Computed values

Experimentally, NiCe (Cmcm) has a band gap of 0 eV (a metal, no gap). NiCe (space group Pm$\bar{3}$m) was studied in HSE06 hybrid DFT, where its calculated band-gap energy equals 0.00 eV.